First-principles data

r2SCAN meta-GGA run on MgCuAs (magnesium copper arsenide) (P4/nmm, #129) finished: calculated direct band gap = 0.12 eV
DFT (PBEsol) run on CsTl4BrF4 (P2/m, #10) finished: magnetic moment = 0.00 μB per atom
r2SCAN meta-GGA run on NiCu2ZnSb2 (nickel copper zinc antimonide) (R3m, #160) finished: volumetric mass density = 8.01 g/cm3, energy above the convex hull of competing phases = 57 meV atom⁻¹, E_coh = 3.25 eV per atom, density of states at the Fermi energy = 0.35 per eV per atom
HSE06 hybrid DFT run on TlMgBr3 (thallium magnesium bromide) (Pnma, #62) finished: calculated direct band gap = 4.31 eV